With r2SCAN+rVV10, we obtain for the reaction Ta-O + H2S → Ta-SH + H-O of one molecule with one Ta-O bond in a-Ta2O5 (TS structure for a 1.9 Å scissile bond chosen as representative, where the attacked tantalum has 6 O ligands and the leaving oxygen binds 2 Ta at 141° to the bond) (remark: a learned potential made the glass; other bonds change too; the attacked bond doesn't fully break) a q_Bader(attacked Ta) of 2.87 e, a net Bader charge on the departing O of -1.19 e, a Bader effective charge of the S atom originating from the molecule of -0.41 e and a Bader charge of the transferred hydrogen of 0.37 e.
Calculations on the reaction Ta-N + HBr → Ta-Br + H-N of one molecule with one Ta-N bond in a-Ta3N5 (pristine state, typical 2.04 Å bond, attacked Ta [5 N], leaving N [4 Ta, 97°, 98° and 140° to the bond]) with r2SCAN+rVV10 (remark: a learned potential made the glass) yield a q_Bader(attacked Ta) of 2.53 e and a net Bader charge on the departing N of -1.60 e.